HfZn$_{2}$In (space group P4/mmm, #123); r²SCAN; Hf 5d orbital occupancy per atom: 3.8; normalized first moment of the occupied Hf 5d projected density of states about E$_{F}$: -1.95 eV; Zn 3d orbital occupancy per atom: 9.9; normalized first moment of the occupied Zn 3d projected density of states about E$_{F}$: -7.36 eV; In 5s orbital occupancy per atom: 1.3; normalized first moment of the occupied In 5s projected density of states about E$_{F}$: -6.23 eV
LiNbO3-type MnSnO$_{3}$; r2SCAN+U; O 2p orbital occupancy per atom: 5.1; centroid of the occupied O 2p PDOS (E$_{VBM}$ = 0): -3.48 eV